Simulation summary

Bi4SeS2 [C2/m, #12] by r2SCAN+D3(BJ) (remark: doubtful: it includes the strain energy of another functional's geometry) → energy of mixing ΔE_mix (reference states: Bi4Se3 and Bi4S3, both in space group R-3m) 11.24 meV per atom